formula  symmetry  theory  result
La<sub>3</sub>Y<sub>2</sub>Ir<sub>2</sub>  C2/m  DFT (r2SCAN)  interband imaginary permittivity ε″ at 3 eV 13; interband imaginary permittivity ε″ at 5 eV 7.2
NbGe2  P6422  DFT (r2SCAN)  interband imaginary permittivity ε″ at 0.5 eV 34; interband imaginary permittivity ε″ at 0.75 eV 22; interband imaginary permittivity ε″ at 1 eV 28; interband imaginary permittivity ε″ at 1.25 eV 22; interband imaginary permittivity ε″ at 1.5 eV 19; interband imaginary permittivity ε″ at 2 eV 36